PBE0-D3(BJ)/SMD//B3LYP-D4 gives the Ge–H oxidation reaction between the germanium model cluster GeH<sub>2</sub>(GeH<sub>3</sub>)-H and H<sub>2</sub>SO<sub>5</sub> in water (extra explicit H2O: 3, etchant: 1 M and preassociated, oxidation: single-step) (remark: this method missed its lab check) a Gibbs energy of the reactant complex relative to the separated reactants (25 °C) of 25.0 kJ/mol, a Gibbs energy of the transition state relative to the separated reactants (Ge-O forms, H-O forms, Ge-H breaks, O-O breaks and H transfer, 25 °C) of 90.7 kJ/mol and a Gibbs energy of the product complex relative to the separated reactants (25 °C) of -366.8 kJ/mol.
r²SCAN-D4/SMD//B3LYP-D4 gives the reaction of the Cl⁻ anion with MoO<sub>2</sub>(OH)–OMoO<sub>2</sub>OH (model compound for MoO<sub>3</sub>) that cleaves the Mo–O linkage in water (3 additional explicit water molecules, 1 M etchant, pathway in which the metal first binds the incoming group) (remark: this method missed its lab check; includes the metal's uptake of water; the metal may hold too few waters; forms with a further bridge, which can be much lower, were left out) a Gibbs energy of the reactant complex relative to the separated reactants (25 °C) of -30.9 kJ/mol, a Gibbs energy of the first transition state relative to the separated reactants (Mo-Cl forms, 25 °C) of -11.2 kJ/mol, a Gibbs energy of the intermediate relative to the separated reactants (with the bond whole and a new group other than water on the metal, 25 °C) of -29.7 kJ/mol and a Gibbs energy of the product complex relative to the separated reactants (25 °C) of -10.6 kJ/mol.
ωB97M-V/C-PCM//B3LYP-D4 predicts that the aqueous oxidation of the In-P bond of In(OH)2(H2O)-PH2 (a cluster model of InP) by H2O2 (4 further explicit waters, etchant at 1 mol/L, multistep oxidation) (remark: this method missed its lab check; includes the metal's uptake of water; the metal may hold too few waters) has a Gibbs energy of the reactant complex relative to the separated reactants (25 °C) of -31.3 kJ/mol, a Gibbs energy of the first intermediate relative to the separated reactants (with the bond whole and no new group other than water on the metal after the oxidant has split, 25 °C) of -341.7 kJ/mol, a Gibbs energy of the second transition state relative to the separated reactants (2 H transfers, 25 °C) of -319.1 kJ/mol, a Gibbs energy of the second intermediate relative to the separated reactants (with the bond whole and no new group other than water on the metal after the oxidant has split, 25 °C) of -322.2 kJ/mol, a Gibbs energy of the third transition state relative to the separated reactants (In-P breaks, 25 °C) of -318.8 kJ/mol and a Gibbs energy of the product complex relative to the separated reactants (25 °C) of -442.1 kJ/mol.
ωB97M-V/SMD//B3LYP-D4 gives the aqueous oxidation of the Si-C bond of Si(OH)F2-CH2SiH3 (a cluster model of SiC or SiCO) by H2O2 with F⁻ (3 further explicit waters, etchant at 1 mol/L, its parts already together, multistep oxidation) (remark: this method missed its lab check) a Gibbs energy of the reactant complex relative to the separated reactants (25 °C) of 9.6 kJ/mol, a Gibbs energy of the first transition state relative to the separated reactants (Si-F forms, 25 °C) of 20.4 kJ/mol, a Gibbs energy of the first intermediate relative to the separated reactants (adduct, 25 °C) of -4.8 kJ/mol, a Gibbs energy of the second transition state relative to the separated reactants (Si-O forms and 3 H transfers, 25 °C) of 66.9 kJ/mol, a Gibbs energy of the second intermediate relative to the separated reactants (adduct, 25 °C) of 31.7 kJ/mol and a Gibbs energy of the product complex relative to the separated reactants (25 °C) of -323.9 kJ/mol.
PBE0-D3(BJ)/SMD//B3LYP-D4 predicts that the F⁻/NH<sub>4</sub>⁺ etching of the Si-H bond of the SiH<sub>2</sub>(GeH<sub>3</sub>)-H cluster (model for SiGe) in water (associative route in 1 M pre-associated etchant with 3 extra explicit solvent waters) (remark: this method missed its lab check) has a Gibbs energy of the reactant complex relative to the separated reactants (25 °C) of 30.7 kJ/mol, a Gibbs energy of the first transition state relative to the separated reactants (Si-F forms, 25 °C) of 67.2 kJ/mol, a Gibbs energy of the intermediate relative to the separated reactants (adduct, 25 °C) of 47.3 kJ/mol, a Gibbs energy of the second transition state relative to the separated reactants (Si-H breaks and H transfer, 25 °C) of 89.6 kJ/mol and a Gibbs energy of the product complex relative to the separated reactants (25 °C) of -8.9 kJ/mol.
r²SCAN-D4/SMD//B3LYP-D4 gives the aqueous cleavage of the Si-Si bond of SiF3-SiH2CH3 (a cluster model of carbon-doped silicon) by water (microsolvated by 3 additional waters, in pure water, associative channel) (remark: this method missed its lab check) a Gibbs energy of the reactant complex relative to the separated reactants (25 °C) of 19.0 kJ/mol, a Gibbs energy of the first transition state relative to the separated reactants (Si-O forms, 25 °C) of 22.5 kJ/mol, a Gibbs energy of the first intermediate relative to the separated reactants (adduct, 25 °C) of 12.2 kJ/mol, a Gibbs energy of the second transition state relative to the separated reactants (Si-O forms, 25 °C) of 44.3 kJ/mol, a Gibbs energy of the second intermediate relative to the separated reactants (adduct, 25 °C) of 37.2 kJ/mol and a Gibbs energy of the third transition state relative to the separated reactants (Si-Si breaks and H transfer, 25 °C) of 110.6 kJ/mol.
r²SCAN-D4/SMD//B3LYP-D4 gives the reaction of the F⁻ anion with SiF<sub>3</sub>–N(CH<sub>3</sub>)SiH<sub>3</sub> (model compound for SiCN) that cleaves the Si–N linkage in water (3 additional explicit water molecules, 1 M etchant, associative mechanism) (remark: this method missed its lab check) a Gibbs energy of the reactant complex relative to the separated reactants (25 °C) of 33.2 kJ/mol, a Gibbs energy of the first intermediate relative to the separated reactants (adduct, 25 °C) of -21.8 kJ/mol, a Gibbs energy of the second transition state relative to the separated reactants (Si-O forms, 25 °C) of 9.6 kJ/mol, a Gibbs energy of the second intermediate relative to the separated reactants (adduct, 25 °C) of 3.7 kJ/mol, a Gibbs energy of the third transition state relative to the separated reactants (2 H transfers, 25 °C) of -0.3 kJ/mol and a Gibbs energy of the third intermediate relative to the separated reactants (adduct, 25 °C) of -57.2 kJ/mol.
ωB97M-V/SMD//B3LYP-D4 predicts that the aqueous cleavage of the In-As bond of In(OH)2(H2O)-AsH2 (a cluster model of InAs) by acid hydrolysis with H3O⁺ (6 further explicit waters, etchant at 1 mol/L, hydrolysis) (remark: this method missed its lab check; includes the metal's uptake of water; the metal may hold too few waters) has a Gibbs energy of the reactant complex relative to the separated reactants (25 °C) of -52.3 kJ/mol, a Gibbs energy of the first transition state relative to the separated reactants (3 H transfers, 25 °C) of 42.3 kJ/mol, a Gibbs energy of the intermediate relative to the separated reactants (with the bond whole and no new group other than water on the metal, 25 °C) of -17.8 kJ/mol and a Gibbs energy of the product complex relative to the separated reactants (25 °C) of -17.1 kJ/mol.
PBE0-D3(BJ)/SMD//B3LYP-D4 gives the aqueous cleavage of the Ge-S bond of Ge(OH)3-SGeH3 (a cluster model of sulfur-passivated germanium) by HF (3 further explicit waters, etchant at 1 mol/L, associative path) (remark: this method missed its lab check) a Gibbs energy of the reactant complex relative to the separated reactants (25 °C) of 13.6 kJ/mol, a Gibbs energy of the first transition state relative to the separated reactants (Ge-F forms and H transfer, 25 °C) of 45.4 kJ/mol, a Gibbs energy of the first intermediate relative to the separated reactants (adduct, 25 °C) of 28.5 kJ/mol, a Gibbs energy of the second transition state relative to the separated reactants (H transfer, 25 °C) of 67.3 kJ/mol and a Gibbs energy of the second intermediate relative to the separated reactants (adduct, 25 °C) of 64.6 kJ/mol.
DLPNO-CCSD(T)/CBS//B3LYP-D4 plus ωB97M-V/SMD solvation gives the etch reaction of SiH(OH)<sub>2</sub>-SiH<sub>3</sub> with NH<sub>4</sub>⁺/F⁻ (silicon cluster model, Si-Si bond breaking, aqueous) (associative route in 1 M pre-associated etchant with 3 extra explicit solvent waters) (remark: this method missed its lab check) a Gibbs energy of the reactant complex relative to the separated reactants (25 °C) of 14.6 kJ/mol, a Gibbs energy of the first transition state relative to the separated reactants (Si-F forms, 25 °C) of 42.6 kJ/mol, a Gibbs energy of the first intermediate relative to the separated reactants (adduct, 25 °C) of 29.3 kJ/mol, a Gibbs energy of the second transition state relative to the separated reactants (Si-Si breaks, 25 °C) of 53.7 kJ/mol, a Gibbs energy of the second intermediate relative to the separated reactants (with the bond broken and a new group on the center, 25 °C) of 30.4 kJ/mol and a Gibbs energy of the product complex relative to the separated reactants (25 °C) of -87.4 kJ/mol.
ωB97M-V/C-PCM//B3LYP-D4 gives HBr-mediated Zn–S bond scission in the ZnS model cluster Zn(OH)(H<sub>2</sub>O)<sub>2</sub>-SH in water (direct reaction with 1 M pre-associated etchant without forming an adduct, 3 extra explicit solvent waters) (remark: this method missed its lab check; includes the metal's uptake of water; the metal may hold too few waters) a Gibbs energy of the reactant complex relative to the separated reactants (25 °C) of -72.7 kJ/mol, a Gibbs energy of the transition state relative to the separated reactants (Zn-Br forms and Zn-S breaks, 25 °C) of -36.7 kJ/mol and a Gibbs energy of the product complex relative to the separated reactants (25 °C) of -48.6 kJ/mol.
ωB97M-V/C-PCM//B3LYP-D4 predicts that water attack on GeH<sub>3</sub>-OH with Ge–O bond rupture under aqueous conditions (microsolvated by 3 additional waters, in pure water, associative channel) (remark: this method missed its lab check) has a Gibbs energy of the reactant complex relative to the separated reactants (25 °C) of 11.9 kJ/mol, a Gibbs energy of the intermediate relative to the separated reactants (adduct, 25 °C) of 102.7 kJ/mol, a Gibbs energy of the second transition state relative to the separated reactants (Ge-O breaks and 2 H transfers, 25 °C) of 101.6 kJ/mol and a Gibbs energy of the product complex relative to the separated reactants (25 °C) of 10.1 kJ/mol.